First-principles data

| compound | symmetry | system | functional | remark | surface energy per unit area [J/m^2] | measured |
|---|---|---|---|---|---|---|
| Co2IrCr | Cmcm | (001) face, 4.0 Å thick film | DFT-PBEsol | doubtful | 2.78 | - |
| BaRh2Si2 | P21/c | (010) surface, 13.3 Å film | DFT-r2SCAN | - | 1.32 | - |
| Rh2ThB2C | I4/mmm | (100) face, 5.8 Å thick film | MACE-MPA-0 (machine-learned potential) | - | 1.93 | - |
| NiPdCo4 | P3m1 | (11-20) face, 3.8 Å thick film | DFT-HSE06 | doubtful: it includes the strain energy of another functional's geometry | 1.66 | - |
| MgZnO2 | Pmmn | (100) surface, 9.0 Å film | PBEsol+U | doubtful: it includes the strain energy of another functional's geometry | 1.93 | - |
| Ti5NbAl6 | Immm | (001) surface, 5.9 Å film | DFT-r2SCAN | - | 1.82 | - |
| Mg4Sr | I4/m | (110) face, 20.3 Å thick film | DFT-r2SCAN | - | 0.69 | - |
| Ta2WGe6 | C222 | (001) surface, 6.7 Å film | DFT-HSE06 | doubtful: it includes the strain energy of another functional's geometry | 1.93 | - |
| PtFr2H2 | I4/mmm | (100) face, 4.4 Å thick film | MS-PBEl | doubtful: it includes the strain energy of another functional's geometry | 0.20 | - |
| RuYO4 | P21/c | (001) face, 10.8 Å thick film | optB88-vdW | doubtful: it includes the strain energy of another functional's geometry | 1.38 | - |
| Cd3SSe2 | Cc | (010) face, 19.1 Å thick film | DFT-r2SCAN | - | 0.41 | - |
| Ba2IrNiZn6 | R-3m | (11-20) surface, 6.6 Å film | r²SCAN+rVV10 | doubtful: it includes the strain energy of another functional's geometry | 1.16 | - |
| Ni2TaHf3 | Fmm2 | (110) face, 8.8 Å thick film | r²SCAN+rVV10 | doubtful: it includes the strain energy of another functional's geometry | 2.57 | - |
| Y5Pd4In | P4/mmm | (101) surface, 13.7 Å film | DFT-PBEsol | - | 1.49 | - |
| IrNbMg2 | F-43m | (110) face, 4.5 Å thick film | r²SCAN+rVV10 | doubtful: it includes the strain energy of another functional's geometry | 1.66 | - |
| copper | R-3m | (10-11) face, 10.8 Å thick film | DFT-PBEsol | - | 1.71 | Cu (fcc, Fm-3m): mean surface energy 1.75 J/m² |
| potassium uranate | I4/mmm | (001) face, 6.6 Å thick film | DFT-HSE06 | - | 0.19 | - |
| AlZnNi4Zr2 | P-3m1 | (11-20) face, 10.1 Å thick film | DFT-PBEsol | - | 2.11 | - |
| Ta2Mo3 | R-3m | (0001) surface, 13.9 Å film | DFT-HSE06 | doubtful: it includes the strain energy of another functional's geometry | 3.87 | - |
| Ga5NAs4 | Imm2 | (100) face, 7.7 Å thick film | r²SCAN+SOC | doubtful: it includes the strain energy of another functional's geometry | 0.58 | - |
| Y2CN2O2 | P-3m1 | (11-20) face, 3.7 Å thick film | HSE12 | doubtful: it includes the strain energy of another functional's geometry | 0.90 | - |
| ordered Sr0.8Ca0.2Te | I4/mmm | (110) face, 6.6 Å thick film | MACE-MPA-0 (machine-learned potential) | - | 0.28 | - |
| Pd3Pt | P-6m2 | (11-20) face, 6.8 Å thick film | HSEsol | doubtful: it includes the strain energy of another functional's geometry | 1.85 | - |
| AlPt5 | P4/mmm | (110) face, 9.8 Å thick film | EAM (force field) | - | 1.99 | - |
| MgSc2Mn | P4/mmm | (110) surface, 4.5 Å film | MACE-MPA-0 (machine-learned potential) | - | 0.98 | - |
| GaCoTaLi | F-43m | (110) face, 6.2 Å thick film | MACE-MPA-0 (machine-learned potential) | - | 1.92 | - |
| ZnNi8Si2 | Immm | (001) face, 15.8 Å thick film | r²SCAN+rVV10 | - | 2.77 | - |
| Zr3C2O | C2/m | (010) surface, 9.8 Å film | DFT-r2SCAN | - | 2.40 | - |
| CdSiN2 | Pna21 | (010) face, 6.7 Å thick film | SevenNet-0 (machine-learned potential) | - | 1.49 | - |
| Sn2Pb3STe4 | R3m | (11-20) face, 6.7 Å thick film | DFT-r2SCAN | - | 0.37 | - |
| BaPdO3 | C2/m | (100) surface, 19.5 Å film | MACE-MPA-0+D3(BJ) (machine-learned potential) | - | 0.67 | - |
| CuV3 | Cmmm | (010) face, 9.7 Å thick film | DFT-HSE06 | doubtful: it includes the strain energy of another functional's geometry | 2.42 | - |